First-principles data

Compound & Symmetry & Case & Functional & Remark & A$_{iso}$(²⁵Mg) [MHz] & ²⁵Mg axial hyperfine parameter b (A∥ = a + 2b) [MHz] \\
\hline
rock-salt MgO & - & Pd$_{Mg}$ center, charge +1, spin 1/2, about D4h symmetry, nucleus: Mg with 6 O at 2.05 to 2.11 Å, 4.26 Å from the atom with the most spin, mean of 2 alike & PBEsol on HSE06 geometries & the isotropic part lacks core polarization & -4.77 & -0.57 \\
alpha-quartz SiO$_2$ & P3$_2$21 & Mg$_{Si}$–S$_{O}$ pair, charge +1, spin 1/2, about C1 symmetry, nucleus: Mg with 4 O at 1.84 to 2.16 Å, part of the defect, 3.45 Å from the atom with the most spin & PBEsol on HSE06 geometries & this charge is never the stable one; the isotropic part lacks core polarization & 0.60 & -0.12 \\
hexagonal BN & - & B$_{N}$–Mg$_{B}$ pair, at the measured lattice, charge +2, spin 1/2, about Cs symmetry, nucleus: Mg with 3 N at 2.15 to 2.18 Å and 1 B at 2.28 Å, part of the defect, 2.28 Å from the atom with the most spin & PBEsol on HSE06 geometries & the isotropic part lacks core polarization & -30.0 & -0.56 \\
w-AlN & - & Mg$_{Al}$–Mg$_{Al}$ pair, charge -1, spin 1/2, about Cs symmetry, nucleus: Mg with 4 N at 2.00 to 2.07 Å, part of the defect, 2.07 Å from the atom with the most spin & PBEsol on HSE06 geometries & the isotropic part lacks core polarization & 3.28 & -0.85 \\